DFT results

ordered Zr₀.₂₅Ti₀.₇₅O₂ in Cm by DFT-PBEsol → average volume per atom 12.1 Å³/atom
MnFePtNi in P4mm by DFT (r2SCAN) (remark: not the ground state) → average volume per atom 13.4 Å³/atom
GaIn₃N₃As in Pm by DFT-PBEsol → average volume per atom 17.0 Å³/atom
AlGaInN₃ in P3m1 by DFT-PBEsol → average volume per atom 12.4 Å³/atom
CdGaCu in Pmmm by PET-MAD-S 1.6 (machine-learned potential) → average volume per atom 17.9 Å³/atom
Ti₂NbTaSi₄ in Pmmm, at 2.5 GPa by LAK → average volume per atom 15.2 Å³/atom
Hf₂NTe in Pmm2 by DFT-PBE → average volume per atom 18.0 Å³/atom
Nb₃HfN₄ in Pm3̄m by MACE-MPA-0 (machine-learned potential) → average volume per atom 11.2 Å³/atom